Relaxed structures from a DFT study of N on C's site at the Si core of the Frank partial of vacancy type in SiC (P63mc)

They can include metastable forms and reference structures, such as a clean host or a free molecule. Learned potentials proposed many of the starting structures, and made any amorphous part.

The defect in the dipole's cell (C359NSi360, charge -1), relaxed in r2SCAN:
720
Lattice="15.9459 -19.0004 0.0069 16.0182 19.0004 0.1043 0 0 12.3107" pbc="T T T"
C 14.195 -6.487 0.044
Si 24.799 -8.034 0.066
C 19.48 -6.543 0.061
Si 15.981 -5.929 0.058
Si 21.236 -5.86 0.066
C 16.028 -4.059 0.087
C 21.25 -3.994 0.079
C 10.707 -3.708 0.06
Si 17.791 -3.437 0.087
Si 12.547 -3.336 0.09
C 17.865 -1.565 0.111
Si 16.127 -0.935 0.128
Si 21.344 -0.909 0.099
C 16.114 0.93 0.148
N 21.198 0.901 0.128
Si 19.514 1.546 0.127
C 8.987 2.865 0.114
C 14.291 3.411 0.142
C 19.502 3.404 0.113
Si 10.732 3.748 0.143
Si 21.262 3.975 0.105
Si 16.031 4.057 0.126
C 10.688 5.606 0.108
Si 7.118 5.748 0.064
C 21.28 5.838 0.092
C 16.01 5.93 0.106
Si 12.458 6.377 0.108
Si 17.773 6.567 0.097
C 7.128 7.656 0.063
C 12.468 8.255 0.091
C 17.769 8.46 0.083
Si 10.66 8.686 0.084
Si 15.993 9.077 0.085
C 10.663 10.567 0.068
C 12.688 -1.51 0.165
Si 10.978 -0.87 0.22
Si 14.382 1.551 0.179
C 11.039 0.919 0.277
Si 9.22 1.024 0.389
Si 6.353 0.23 1.224
C 7.997 -3.32 1.406
Si 4.456 -2.307 1.425
C 4.492 -0.358 1.353
Si 0.789 0.323 1.448
C 16.786 -16.752 1.485
C 18.62 -14.199 1.525
C 13.238 -14.035 1.517
Si 15.033 -13.487 1.523
Si 20.407 -13.517 1.549
C 15.045 -11.567 1.546
C 9.731 -11.101 1.527
Si 13.287 -10.822 1.541
C 7.945 -8.391 1.506
Si 11.514 -8.148 1.541
C 6.164 -5.678 1.48
Si 7.969 -5.227 1.464
C 2.628 -2.903 1.456
C 6.349 2.286 1.48
Si 2.664 2.878 1.478
C 20.403 -11.586 1.573
Si 18.609 -10.994 1.562
C 18.599 -9.094 1.578
C 13.267 -8.928 1.555
C 23.925 -8.744 1.602
Si 16.831 -8.455 1.574
Si 22.119 -8.301 1.593
C 16.844 -6.565 1.595
C 22.117 -6.433 1.603
C 11.519 -6.265 1.555
Si 18.611 -5.933 1.603
Si 13.338 -5.832 1.585
Si 23.865 -5.7 1.603
C 18.646 -4.059 1.622
C 13.396 -3.982 1.625
C 23.839 -3.882 1.605
Si 15.18 -3.417 1.631
Si 20.397 -3.396 1.618
Si 9.816 -3.012 1.602
Si 25.488 -2.954 1.603
C 29.111 -2.932 1.595
C 20.487 -1.527 1.631
Si 24.22 -1.068 1.605
Si 18.723 -0.938 1.65
C 30.9 -0.305 1.576
C 25.286 0.469 1.565
Si 27.189 0.529 1.583
C 27.375 2.524 1.603
Si 29.189 3.026 1.603
Si 8.037 3.309 1.628
C 22.095 3.324 1.632
Si 23.889 3.783 1.61
C 8.03 5.22 1.614
C 23.933 5.638 1.616
C 13.371 5.842 1.65
C 18.644 5.924 1.635
Si 25.756 5.996 1.622
Si 9.777 6.1 1.64
Si 15.126 6.537 1.643
Si 20.422 6.496 1.63
C 9.798 7.984 1.625
Si 7.983 8.378 1.604
C 15.123 8.423 1.627
C 20.419 8.382 1.618
Si 23.995 8.716 1.618
Si 13.329 8.945 1.626
Si 18.658 9.072 1.619
C 13.319 10.844 1.611
C 18.643 10.972 1.607
Si 11.51 11.306 1.606
Si 22.203 11.41 1.604
Si 16.859 11.632 1.607
C 11.495 13.221 1.599
C 16.842 13.554 1.594
Si 13.217 14.094 1.597
Si 18.638 14.172 1.584
Si 14.972 16.757 1.579
C 15.273 -1.553 1.668
Si 13.547 -0.915 1.701
C 13.562 0.927 1.729
C 18.692 0.925 1.66
Si 22.238 1.469 1.688
Si 16.953 1.562 1.678
C 11.677 3.322 1.693
C 16.895 3.438 1.663
Si 13.409 3.991 1.678
Si 18.646 4.047 1.655
C 9.948 -1.18 1.789
Si 11.824 1.507 1.79
C 8.762 -0.07 2.038
C 7.281 -0.562 2.607
Si 7.179 -2.512 2.901
Si 3.565 0.305 2.928
C 14.048 -16.69 3.033
Si 15.874 -16.098 3.031
Si 8.847 -7.853 3.045
C 8.832 -5.952 3.021
Si 5.312 -4.951 3.012
C 5.345 -3.005 2.973
C 1.721 -0.325 2.973
C 3.588 2.238 3.007
Si 5.404 2.909 3.028
C 15.918 -14.171 3.057
Si 17.714 -13.555 3.067
Si 12.386 -13.296 3.06
C 17.72 -11.635 3.094
C 12.388 -11.38 3.077
Si 15.944 -10.968 3.089
Si 21.266 -10.882 3.12
Si 10.638 -10.572 3.068
C 15.937 -9.071 3.107
C 21.253 -8.994 3.127
C 10.601 -8.678 3.074
Si 14.178 -8.365 3.1
Si 19.474 -8.431 3.122
Si 24.798 -8.033 3.143
C 14.196 -6.486 3.122
C 19.481 -6.544 3.139
C 24.799 -6.163 3.142
Si 15.982 -5.928 3.136
Si 21.235 -5.858 3.143
Si 10.66 -5.573 3.093
Si 26.519 -5.253 3.144
C 10.708 -3.708 3.138
Si 22.992 -3.306 3.149
C 26.489 -3.325 3.142
Si 28.16 -2.323 3.134
C 23.152 -1.419 3.148
C 28.08 -0.269 3.122
Si 29.964 0.355 3.12
Si 24.48 1.263 3.105
C 24.716 3.102 3.144
Si 26.55 3.323 3.146
C 5.385 4.872 3.08
Si 7.118 5.749 3.141
C 7.128 7.656 3.141
C 10.663 10.567 3.146
C 21.304 10.841 3.145
C 15.975 10.98 3.149
Si 14.175 11.555 3.148
Si 19.539 11.582 3.143
C 14.148 13.495 3.137
C 19.528 13.504 3.126
Si 15.928 14.188 3.131
C 15.905 16.116 3.117
Si 17.727 16.75 3.1
C 16.029 -4.058 3.164
C 21.25 -3.992 3.154
Si 17.794 -3.436 3.166
Si 12.547 -3.336 3.168
C 17.87 -1.564 3.188
C 12.688 -1.51 3.243
Si 16.131 -0.934 3.206
Si 21.355 -0.904 3.182
C 16.121 0.93 3.222
C 21.244 0.914 3.196
Si 19.531 1.544 3.209
C 8.987 2.865 3.192
C 14.292 3.411 3.219
C 19.49 3.416 3.192
Si 10.732 3.747 3.221
Si 21.257 3.961 3.18
Si 16.033 4.056 3.203
C 26.61 5.253 3.158
C 10.688 5.606 3.186
C 21.281 5.833 3.166
C 16.011 5.929 3.183
Si 23.079 6.318 3.157
Si 12.458 6.377 3.186
Si 17.774 6.566 3.174
C 23.078 8.198 3.156
C 12.468 8.256 3.169
C 17.77 8.459 3.16
Si 10.66 8.686 3.162
Si 21.324 8.948 3.155
Si 15.993 9.077 3.162
Si 10.978 -0.87 3.298
Si 14.387 1.551 3.254
C 11.039 0.919 3.355
Si 9.22 1.024 3.466
Si 6.353 0.23 4.301
C 4.492 -0.358 4.431
Si 7.969 -5.227 4.542
C 7.997 -3.32 4.484
C 2.628 -2.903 4.534
Si 4.456 -2.307 4.503
Si 0.789 0.323 4.526
C 16.786 -16.752 4.563
C 18.62 -14.199 4.602
C 13.24 -14.034 4.595
Si 15.034 -13.487 4.601
Si 20.407 -13.517 4.626
C 15.046 -11.567 4.624
C 9.733 -11.099 4.604
Si 18.609 -10.994 4.639
Si 13.288 -10.821 4.619
C 13.267 -8.928 4.633
C 7.945 -8.39 4.584
Si 11.514 -8.148 4.619
C 11.519 -6.265 4.633
C 6.164 -5.678 4.558
C 25.302 0.46 4.64
C 6.349 2.286 4.557
Si 2.664 2.878 4.556
C 20.403 -11.586 4.651
C 18.599 -9.094 4.655
C 23.925 -8.744 4.68
Si 16.83 -8.455 4.652
Si 22.119 -8.301 4.67
C 16.844 -6.566 4.672
C 22.117 -6.433 4.68
Si 18.61 -5.934 4.68
Si 13.339 -5.832 4.663
Si 23.866 -5.703 4.682
C 18.645 -4.062 4.7
C 13.396 -3.982 4.702
C 23.842 -3.888 4.685
Si 15.181 -3.417 4.708
Si 20.397 -3.399 4.699
Si 9.816 -3.012 4.68
Si 25.49 -2.958 4.684
C 29.111 -2.932 4.673
C 15.274 -1.553 4.745
C 20.486 -1.543 4.716
Si 24.225 -1.074 4.679
Si 18.731 -0.934 4.728
C 30.901 -0.306 4.655
Si 27.199 0.527 4.66
C 18.68 0.927 4.745
C 27.377 2.525 4.681
Si 29.191 3.027 4.681
Si 8.037 3.309 4.705
C 22.101 3.346 4.718
C 16.893 3.439 4.742
Si 23.888 3.788 4.689
Si 18.644 4.05 4.731
C 8.03 5.22 4.692
C 23.938 5.643 4.693
C 13.372 5.842 4.727
C 18.643 5.927 4.714
Si 25.758 5.999 4.699
Si 9.777 6.1 4.717
Si 15.127 6.537 4.72
Si 20.423 6.493 4.706
C 9.798 7.984 4.702
Si 7.983 8.378 4.682
C 15.124 8.423 4.704
C 20.42 8.381 4.695
Si 23.995 8.717 4.695
Si 13.33 8.944 4.704
Si 18.659 9.071 4.697
C 13.319 10.844 4.689
C 18.643 10.972 4.684
Si 11.51 11.306 4.684
Si 22.203 11.41 4.682
Si 16.859 11.632 4.685
C 11.494 13.221 4.677
C 16.842 13.554 4.671
Si 13.216 14.094 4.674
Si 18.638 14.172 4.662
Si 14.972 16.757 4.657
Si 13.548 -0.915 4.778
C 13.564 0.927 4.805
Si 22.203 1.482 4.762
Si 16.953 1.562 4.759
C 11.678 3.322 4.77
Si 13.409 3.991 4.755
C 9.948 -1.18 4.867
Si 11.826 1.507 4.867
C 8.762 -0.07 5.116
C 7.282 -0.562 5.685
Si 7.179 -2.512 5.978
Si 3.564 0.305 6.006
C 14.047 -16.69 6.111
Si 15.874 -16.098 6.109
C 15.918 -14.171 6.135
Si 17.714 -13.555 6.145
Si 12.385 -13.297 6.137
Si 10.638 -10.572 6.146
Si 8.847 -7.853 6.122
C 8.832 -5.952 6.099
Si 5.312 -4.951 6.09
C 5.345 -3.005 6.051
C 1.721 -0.325 6.051
C 3.588 2.237 6.085
Si 5.404 2.909 6.106
C 17.72 -11.635 6.172
C 12.388 -11.381 6.154
Si 15.944 -10.968 6.167
Si 21.266 -10.882 6.198
C 15.937 -9.072 6.185
C 21.253 -8.994 6.205
C 10.601 -8.677 6.152
Si 14.178 -8.365 6.178
Si 19.474 -8.432 6.2
Si 24.799 -8.035 6.221
C 14.195 -6.486 6.2
C 19.48 -6.545 6.217
C 24.8 -6.166 6.221
Si 15.981 -5.928 6.214
Si 21.236 -5.861 6.221
Si 10.66 -5.573 6.171
Si 26.52 -5.254 6.223
C 16.029 -4.058 6.242
C 21.251 -3.998 6.234
C 10.708 -3.708 6.215
Si 17.794 -3.435 6.242
Si 12.548 -3.336 6.245
Si 22.991 -3.308 6.225
C 26.491 -3.328 6.222
Si 28.16 -2.324 6.213
C 23.152 -1.42 6.223
C 28.08 -0.269 6.201
Si 29.963 0.354 6.199
Si 24.466 1.261 6.153
C 24.711 3.098 6.221
Si 26.546 3.32 6.224
C 5.385 4.873 6.158
C 26.608 5.25 6.236
Si 7.118 5.749 6.219
C 21.28 5.838 6.246
Si 23.08 6.319 6.234
C 7.128 7.656 6.218
C 23.078 8.198 6.233
C 12.469 8.255 6.246
C 17.769 8.46 6.238
Si 10.661 8.686 6.239
Si 21.324 8.947 6.233
Si 15.993 9.077 6.24
C 10.664 10.567 6.224
C 21.304 10.841 6.222
C 15.975 10.981 6.226
Si 14.174 11.555 6.225
Si 19.539 11.582 6.22
C 14.147 13.495 6.215
C 19.528 13.504 6.204
Si 15.928 14.188 6.209
C 15.904 16.117 6.195
Si 17.727 16.75 6.177
C 17.869 -1.564 6.265
C 12.689 -1.51 6.32
Si 16.131 -0.934 6.283
Si 21.354 -0.903 6.257
C 16.115 0.931 6.301
C 21.247 0.916 6.297
Si 19.529 1.544 6.287
Si 14.384 1.551 6.333
C 8.988 2.865 6.269
C 14.291 3.411 6.297
C 19.49 3.418 6.269
Si 10.733 3.747 6.298
Si 21.258 3.967 6.259
Si 16.031 4.056 6.28
C 10.689 5.606 6.263
C 16.011 5.93 6.261
Si 12.459 6.377 6.263
Si 17.774 6.567 6.252
Si 10.979 -0.87 6.375
C 11.041 0.919 6.432
Si 9.221 1.024 6.544
Si 6.353 0.23 7.379
C 4.492 -0.358 7.509
C 16.786 -16.752 7.641
C 6.164 -5.678 7.635
Si 7.969 -5.227 7.62
C 7.997 -3.32 7.562
C 2.628 -2.903 7.612
Si 4.456 -2.307 7.58
Si 0.788 0.323 7.604
C 6.349 2.286 7.635
Si 2.664 2.878 7.633
C 18.62 -14.199 7.68
C 13.238 -14.035 7.673
Si 15.033 -13.488 7.679
Si 20.407 -13.517 7.704
C 15.045 -11.568 7.702
C 20.403 -11.586 7.729
C 9.733 -11.1 7.682
Si 18.609 -10.995 7.717
Si 13.287 -10.822 7.697
C 18.599 -9.094 7.733
C 13.267 -8.928 7.711
Si 16.83 -8.455 7.729
C 7.945 -8.39 7.662
Si 22.119 -8.301 7.749
Si 11.514 -8.148 7.697
C 11.519 -6.265 7.711
Si 13.339 -5.832 7.741
C 30.899 -0.306 7.734
C 25.285 0.465 7.712
Si 27.19 0.527 7.737
C 16.842 13.554 7.749
Si 18.638 14.172 7.739
Si 14.971 16.757 7.735
C 23.925 -8.744 7.758
C 16.843 -6.566 7.75
C 22.117 -6.434 7.76
Si 18.61 -5.934 7.757
Si 23.865 -5.704 7.76
C 18.644 -4.063 7.777
C 13.396 -3.982 7.78
C 23.841 -3.888 7.764
Si 15.181 -3.417 7.786
Si 20.396 -3.4 7.776
Si 9.816 -3.012 7.758
Si 25.489 -2.958 7.762
C 29.11 -2.932 7.752
C 15.274 -1.553 7.823
C 20.484 -1.544 7.794
Si 24.221 -1.076 7.752
Si 18.729 -0.934 7.803
C 18.674 0.927 7.825
Si 16.949 1.562 7.835
C 27.374 2.523 7.758
Si 29.188 3.026 7.759
Si 8.037 3.309 7.783
C 11.677 3.322 7.848
C 22.096 3.348 7.802
C 16.892 3.439 7.82
Si 23.885 3.785 7.766
Si 13.409 3.991 7.833
Si 18.643 4.05 7.805
C 8.03 5.22 7.77
C 23.936 5.641 7.769
C 13.372 5.842 7.805
C 18.642 5.928 7.793
Si 25.757 5.998 7.776
Si 9.777 6.1 7.795
Si 15.127 6.537 7.798
Si 20.422 6.494 7.784
C 9.798 7.984 7.78
Si 7.983 8.378 7.76
C 15.124 8.423 7.782
C 20.42 8.382 7.774
Si 23.995 8.716 7.773
Si 13.33 8.944 7.782
Si 18.659 9.071 7.775
C 13.319 10.844 7.767
C 18.642 10.972 7.762
Si 11.51 11.306 7.762
Si 22.203 11.41 7.76
Si 16.859 11.632 7.762
C 11.494 13.221 7.756
Si 13.216 14.094 7.753
C 9.948 -1.18 7.944
Si 13.548 -0.914 7.856
C 13.564 0.927 7.885
Si 11.825 1.507 7.945
Si 22.186 1.485 7.863
C 8.762 -0.07 8.193
C 7.282 -0.562 8.762
C 5.345 -3.005 9.129
Si 7.179 -2.512 9.056
C 1.721 -0.325 9.129
Si 3.564 0.305 9.083
C 14.046 -16.691 9.189
Si 15.873 -16.099 9.187
C 15.917 -14.171 9.213
Si 17.714 -13.555 9.223
Si 12.384 -13.298 9.215
C 17.719 -11.635 9.25
C 12.387 -11.382 9.232
Si 15.944 -10.968 9.245
Si 10.637 -10.573 9.223
C 10.601 -8.679 9.23
Si 8.847 -7.853 9.2
C 8.832 -5.952 9.177
Si 10.66 -5.573 9.249
Si 5.312 -4.951 9.167
Si 24.457 1.264 9.233
C 3.588 2.237 9.162
Si 5.404 2.908 9.184
C 5.385 4.872 9.235
Si 21.266 -10.882 9.276
C 15.937 -9.072 9.262
C 21.253 -8.994 9.283
Si 14.178 -8.365 9.256
Si 19.474 -8.432 9.278
Si 24.798 -8.034 9.3
C 14.195 -6.487 9.277
C 19.48 -6.544 9.295
C 24.799 -6.164 9.301
Si 15.981 -5.928 9.291
Si 21.235 -5.859 9.3
Si 26.519 -5.253 9.301
C 16.029 -4.058 9.32
C 21.249 -3.993 9.314
C 10.708 -3.708 9.293
Si 17.793 -3.436 9.319
Si 12.547 -3.336 9.323
Si 22.99 -3.306 9.301
C 26.488 -3.326 9.301
Si 28.157 -2.323 9.291
C 17.868 -1.564 9.343
C 23.148 -1.417 9.3
Si 21.351 -0.905 9.329
C 28.069 -0.269 9.281
Si 29.958 0.355 9.277
C 8.987 2.865 9.347
C 24.708 3.099 9.298
Si 26.544 3.319 9.301
C 19.486 3.417 9.346
Si 21.252 3.966 9.338
C 26.607 5.249 9.313
C 10.689 5.606 9.341
Si 7.118 5.748 9.296
C 21.279 5.836 9.327
C 16.011 5.93 9.339
Si 23.079 6.316 9.31
Si 12.458 6.377 9.341
Si 17.774 6.566 9.33
C 7.128 7.656 9.296
C 23.078 8.197 9.311
C 12.468 8.255 9.324
C 17.77 8.46 9.317
Si 10.66 8.686 9.317
Si 21.324 8.947 9.31
Si 15.993 9.077 9.318
C 10.663 10.567 9.302
C 21.304 10.841 9.3
C 15.975 10.98 9.304
Si 14.175 11.555 9.303
Si 19.539 11.582 9.298
C 14.148 13.495 9.292
C 19.529 13.504 9.281
Si 15.928 14.188 9.286
C 15.905 16.116 9.273
Si 17.727 16.75 9.255
C 12.688 -1.51 9.398
Si 16.129 -0.934 9.361
C 16.118 0.931 9.383
C 21.226 0.914 9.394
Si 19.518 1.546 9.361
Si 14.385 1.551 9.412
C 14.292 3.411 9.376
Si 10.732 3.747 9.376
Si 16.032 4.056 9.358
Si 10.978 -0.87 9.453
C 11.04 0.919 9.51
Si 9.22 1.024 9.621
Si 6.353 0.23 10.457
C 7.997 -3.32 10.639
C 4.492 -0.358 10.586
C 16.786 -16.753 10.719
C 7.945 -8.391 10.739
C 6.164 -5.678 10.713
Si 7.969 -5.227 10.697
C 2.628 -2.903 10.69
Si 4.456 -2.307 10.658
Si 0.788 0.323 10.681
C 6.349 2.286 10.713
Si 2.664 2.878 10.711
C 18.62 -14.199 10.758
C 13.237 -14.036 10.75
Si 15.033 -13.488 10.756
Si 20.407 -13.517 10.782
C 15.045 -11.568 10.779
C 20.403 -11.586 10.806
C 9.731 -11.102 10.759
Si 18.609 -10.995 10.795
Si 13.287 -10.822 10.775
C 18.599 -9.094 10.811
C 13.267 -8.929 10.788
C 23.925 -8.744 10.836
Si 16.83 -8.455 10.807
Si 22.119 -8.301 10.826
Si 11.514 -8.149 10.774
C 16.844 -6.565 10.828
C 22.117 -6.433 10.837
C 11.519 -6.265 10.788
Si 18.61 -5.933 10.835
Si 13.338 -5.832 10.818
Si 23.865 -5.7 10.839
C 23.839 -3.882 10.843
Si 9.816 -3.012 10.835
Si 25.487 -2.954 10.842
C 29.111 -2.932 10.829
Si 24.216 -1.069 10.829
C 30.898 -0.306 10.81
C 25.266 0.475 10.803
Si 27.178 0.53 10.821
C 27.372 2.522 10.836
Si 29.187 3.024 10.837
Si 23.885 3.779 10.846
C 8.03 5.22 10.847
C 23.932 5.635 10.848
Si 7.983 8.378 10.837
C 13.319 10.844 10.844
C 18.643 10.972 10.84
Si 11.51 11.306 10.84
Si 22.203 11.41 10.837
Si 16.859 11.632 10.84
C 11.495 13.22 10.833
C 16.842 13.554 10.827
Si 13.216 14.094 10.83
Si 18.638 14.172 10.817
Si 14.971 16.757 10.813
C 18.645 -4.059 10.855
C 13.396 -3.982 10.858
Si 15.18 -3.417 10.863
Si 20.396 -3.397 10.856
C 15.273 -1.553 10.9
C 20.484 -1.529 10.878
Si 13.547 -0.915 10.934
Si 18.72 -0.938 10.882
C 18.683 0.925 10.91
Si 22.206 1.473 10.913
Si 16.948 1.562 10.918
Si 8.037 3.309 10.861
C 11.677 3.322 10.926
C 22.089 3.329 10.885
C 16.894 3.438 10.899
Si 13.409 3.991 10.911
Si 18.645 4.048 10.883
C 13.371 5.842 10.883
C 18.643 5.925 10.873
Si 25.755 5.994 10.854
Si 9.777 6.1 10.873
Si 15.126 6.537 10.876
Si 20.421 6.496 10.862
C 9.798 7.984 10.858
C 15.123 8.423 10.86
C 20.419 8.383 10.852
Si 23.995 8.716 10.85
Si 13.33 8.944 10.86
Si 18.658 9.072 10.853
C 9.948 -1.18 11.022
C 13.562 0.927 10.962
Si 11.824 1.508 11.023
C 8.762 -0.07 11.271
C 7.282 -0.562 11.84
Si 7.179 -2.512 12.134
Si 5.312 -4.951 12.245
C 5.345 -3.005 12.206
C 1.721 -0.325 12.206
Si 3.565 0.305 12.161
C 3.588 2.237 12.24
C 14.046 -16.691 12.266
Si 15.874 -16.098 12.264
C 15.917 -14.171 12.29
Si 17.714 -13.555 12.3
Si 12.383 -13.299 12.293
C 17.72 -11.635 12.327
C 12.386 -11.382 12.31
Si 15.944 -10.968 12.322
Si 10.637 -10.574 12.301
C 15.937 -9.071 12.34
C 10.601 -8.679 12.307
Si 14.178 -8.365 12.333
Si 8.847 -7.854 12.277
C 8.832 -5.952 12.254
Si 10.66 -5.573 12.326
Si 24.426 1.261 12.343
Si 5.404 2.908 12.261
C 5.385 4.872 12.313
Si 17.727 16.75 12.332
Si 21.265 -10.882 12.353
C 21.253 -8.994 12.36
Si 19.474 -8.431 12.355
C 24.799 -6.164 12.377
Si 26.52 -5.254 12.378
Si 22.986 -3.302 12.38
C 26.49 -3.327 12.377
Si 28.159 -2.323 12.368
C 23.135 -1.394 12.38
C 28.074 -0.269 12.357
Si 29.961 0.354 12.354
C 24.706 3.093 12.377
Si 26.542 3.316 12.379
C 26.605 5.246 12.391
Si 23.08 6.318 12.39
C 23.078 8.197 12.389
Si 21.324 8.948 12.388
C 21.304 10.841 12.378
C 15.975 10.981 12.382
Si 14.175 11.555 12.381
Si 19.539 11.582 12.376
C 14.148 13.495 12.37
C 19.529 13.504 12.359
Si 15.928 14.188 12.364
C 15.905 16.116 12.35
